At the the study of a defect (r²SCAN, against HSE06's band edges) level, P on Te's site in BeTe (F-43m) shows a defect's formation energy in mid-gap, under the growth that favours it of 0.05 eV.
According to r²SCAN, Ag16Cd8PtSi7O32 (P1, No. 1) has a density of 6.76 g/cm³, an energy above competing phases of 101 meV/atom and a cohesive energy of 4.19 eV/atom.
According to r²SCAN, ThCu2Ge2 (C2/m) has a calculated band gap of 0.00 eV.
Experiment gives the (110) surface of Fe (Im-3m) a work function of 5.05 eV (bcc, single crystal, (110) face). According to r²SCAN, the (1 1 0) facet of bcc Fe (Im-3m, No. 229) has a work function of 4.87 eV.
At the r²SCAN level, the Np-Pt-Zn compound NpPt2Zn4 (P4_2/mnm, No. 136) shows a shear modulus of 29 GPa and a Young's modulus of 81 GPa.
At the r²SCAN+U level, K3Ni2O4 (Cmcm) shows a density of 3.45 g/cm³ and an energy above competing phases of -11 meV/atom.
At the r²SCAN level, Ni21Sb2P6 (Fm-3m, No. 225) shows a density of 8.25 g/cm³, an energy above competing phases of 20 meV/atom, a cohesive energy of 4.62 eV/atom and a states at Fermi level of 0.52 per eV per atom.
According to r²SCAN+rVV10, In2AsTe (P4/mmm, No. 123) has a shear modulus of 35 GPa and a Young's modulus of 89 GPa.